Computed values

Crystal; System; Theory; Remark; Result
gaseous HfCpCl2; name: dichloro(cyclopentadienyl)hafnium; r2SCAN-D4//ωB97X-D3(BJ); not checked against measurements; "ionisation energy (vertical) 6.92 eV; adiabatic ionization energy (AIE) 6.81 eV; EA (vertical) 0.53 eV"
gaseous C6F12O; name: perfluoro(2-methyl-3-pentanone); r2SCAN-D4//ωB97X-D3(BJ); this method's mean absolute error is over its lab check's limit; "ionisation energy (vertical) 10.90 eV; adiabatic electron affinity (AEA) 1.85 eV"
gaseous Hdmpd; name: 2,4-dimethyl-1,3-pentadiene; PBE0-D3(BJ)//ωB97X-D3(BJ); -; "ionisation energy (vertical) 8.17 eV; adiabatic ionization energy (AIE) 7.67 eV"
gaseous AlMe2Et; name: ethyldimethylaluminium; B2GP-PLYP-D3(BJ)//ωB97X-D3(BJ); -; "ionisation energy (vertical) 9.22 eV; adiabatic ionization energy (AIE) 8.30 eV"
gaseous SiH2(NEt2); name: (diethylamido)dihydridosilicon; B2GP-PLYP-D3(BJ)//ωB97X-D3(BJ); not checked against measurements; "ionisation energy (vertical) 6.79 eV; adiabatic ionization energy (AIE) 6.04 eV; EA (vertical) 0.25 eV; adiabatic electron affinity (AEA) 0.98 eV; anion vertical electron detachment energy (VEDE) 1.82 eV"
gaseous Ge(CH2Ph)Cl3; name: (benzyl)trichlorogermane; r2SCAN-D4//ωB97X-D3(BJ); not checked against measurements; "ionisation energy (vertical) 8.81 eV; adiabatic ionization energy (AIE) 8.53 eV; adiabatic electron affinity (AEA) 1.56 eV; anion vertical electron detachment energy (VEDE) 3.17 eV"
gaseous ZrCpMe2; name: (cyclopentadienyl)dimethylzirconium; r2SCAN-D4//ωB97X-D3(BJ); not checked against measurements; "ionisation energy (vertical) 6.17 eV; adiabatic ionization energy (AIE) 5.87 eV; EA (vertical) 0.15 eV"
gaseous SnH3(NiPr2); name: (diisopropylamido)trihydridotin; ωB97M-V//ωB97X-D3(BJ); not checked against measurements; "ionisation energy (vertical) 7.59 eV; adiabatic ionization energy (AIE) 7.13 eV"